{"compound": "clean (110) surface of molybdenum", "system": "MoO2Cl2 adsorbed on a full inhibitor layer of benzaldehyde (bound by benzaldehyde → C7H5O* + ½ H2; 2.0 per nm²), less one molecule per cell,, 1.54 nm² surface unit cell", "method": "r2SCAN+rVV10", "shortest distance from the molecule's O to the surface's Mo [Å]": 2.12, "shortest distance from the molecule's Mo to the surface's Mo [Å]": 2.64, "height of the precursor's Mo above the undisturbed layer's top heavy atom [Å]": -0.2, "net Bader charge of the adsorbed molecule [e]": -1.85}